{"compound": "Sn4ZnSeTe4", "space_group": "R3m", "method": "PET-MAD-S 1.6 (machine-learned potential)", "remark": "doubtful: it relaxed to a cell whose proportions differ from the given one's by over 8%; without LO-TO splitting", "top optical phonon [cm⁻¹]": 168}